DFT results

compound & symmetry & case & method & remark & result \\
\hline
BeCdSe$_{2}$ (beryllium cadmium selenide) & Pna2$_{1}$ & (100) facet, 6.7 Å thin film & hybrid DFT (HSE06) & - & EA 3.45 eV \\
MgV3O4F4 & Pm & neutral V vacancy (next to 6 O), 24-atom cell & MS-B86bl & - & total spin moment per cell 5 μ_B; maximum spin magnetic moment on a single atom 1.503 μ_B \\
AgAsBr$_{6}$Fr$_{2}$ & Fm$\bar{3}$m & $\mathrm{Cs_{Fr}}$ center, substituted fraction x = 1/8 & DFT (r2SCAN) & - & a-axis length 11.02 Å; average nearest-neighbor distance at the 12-coordinate dopant site 3.880 Å; ΔV$_{atom}$/V$_{atom}$ -0.174 % \\
Ca4AuZn & P4/mmm & (110) surface, 10.3 Å film & optB88-vdW & doubtful & average DOS within approximately ±0.2 eV of the Fermi level 0.998 states/eV per atom \\
Sc6MnAs2 & P-62m & - & DFT (r2SCAN) & - & a-axis length 7.274 Å; lattice constant c 3.884 Å \\
LaFeCoB$_{2}$ (lanthanum iron cobalt boride) & I$\bar{4}$m2 & - & SevenNet-l3i5 (machine-learned potential) & - & G$_{H}$ 42.95 GPa; aggregate Young's modulus Y (VRH) 113.0 GPa; Poisson's ratio (Voigt–Reuss–Hill average) 0.316; longitudinal acoustic velocity (polycrystalline average) 4.887 km/s; aggregate shear-wave velocity V$_{S}$ 2.535 km/s; elastic Debye temperature θ$_{D}$ 353.2 K \\
In5GaTeSe5 & Cm & sheet, 1 layer & rVV10 & - & electron effective mass 0.16 m₀ \\
Hf-Fe-Rh-In compound HfFeRhIn & F$\bar{4}$3m & - & DFT (PBEsol) & - & average DOS within approximately ±0.4 eV of the Fermi level 0.444 states/eV per atom \\
SrBiAs & Cmcm & - & DFT (PBEsol) & - & formation energy from the elements -0.71 eV per atom \\
ZrTiCu$_{2}$Si$_{4}$ (zirconium titanium copper silicide) & P4mm & neutral $\mathrm{V_{Ti}}$ center, 32-atom simulation cell & MS-B86bl & - & average DOS within approximately ±0.4 eV of the Fermi level 0.405 states/eV per atom \\
Cd$_{6}$MgSeTe$_{6}$ & R3m & $\mathrm{Zn_{Cd}}$ center (site 4 of 6), doped with 16.7% zinc & hybrid DFT (HSE06) & - & calculated largest E$_{g}$ near the Fermi energy 1.546 eV; calculated gap between the highest occupied and lowest unoccupied levels 1.546 eV \\
La2AlSi & Pmc21 & (010) surface, 6.1 Å film & r²SCAN+rVV10+SOC & - & calculated E$_{gap}$ 0.00 eV \\
SbSc$_{5}$Se$_{5}$ & - & (100) film, about 12 Å thick, orientation given in the ordered crystal's axes, with indium in place of the outermost scandium & vdW-DF2 & - & average DOS within approximately ±0.2 eV of the Fermi level 0.191 states/eV per atom \\
InGaBi2 & I-42d & (110) surface, 9.2 Å film & DFT-LDA & - & EA 3.98 eV \\
Al$_{8}$As$_{5}$PSb$_{2}$ & Cm & $\mathrm{Zn_{Al}}$ center (site 3 of 8), substituted fraction x = 1/24 & MACE-MPA-0 (machine-learned potential) & - & substitutional energy 0.85 eV \\
Pt-Cu compound Pt$_{3}$Cu & R$\bar{3}$m & (10$\bar{1}$0) facet, 3.9 Å thin film & DFT (r2SCAN) & - & work function 5.54 eV \\
La$_{3}$FeO$_{6}$ (lanthanum iron oxide) & Cmc2$_{1}$ & $\mathrm{N_{O}}$ center (site 3 of 4), doped with 4.17% nitrogen & DFT-LDA & - & total spin moment per cell 19 μ_B; maximum spin magnetic moment on a single atom 3.896 μ_B \\
Mo-W-Pd-Pt compound Mo$_{2}$W$_{2}$PdPt$_{7}$ & Pmm2 & - & DFT (PBEsol) & - & average volume per atom 14.9 Å^3/atom \\
Ti-Ru compound Ti$_{5}$Ru$_{3}$ & P4/mmm & (110) facet, 6.5 Å thin film & DFT (r2SCAN) & - & surface energy per unit area 2.42 J m⁻² \\
Au-Bi compound AuBi & - & (10-10) film, thickness: approx. 12 Å & DFT (PBEsol) & - & work function 4.02 eV \\
α-Ga2O3 & R-3c & Ni substituting for Ga, 1 in 28 & DFT (r2SCAN) & - & total spin moment per cell 3 μ_B; maximum spin magnetic moment on a single atom 2.025 μ_B \\
Fe-Ni compound Fe$_{2}$Ni$_{5}$ & C2/m & - & DFT (r2SCAN) & - & average DOS within approximately ±0.2 eV of the Fermi level 0.885 states/eV per atom; degree of spin polarisation around E$_{F}$ -68.62 %; maximum spin magnetic moment on a single atom 2.939 μ_B \\
Sr-Rh-Zn-In compound SrRhZnIn & R3m & (11$\bar{2}$0) facet, 8.8 Å thin film & DFT (r2SCAN) & - & surface energy per unit area 0.89 J m⁻² \\
AlC$_{2}$Zr$_{3}$ MAX phase & - & $\mathrm{Mg_{Zr}}$ center (6-fold site), substituted fraction x = 1/24 & DFT (PBEsol) & - & substitutional energy 3.68 eV \\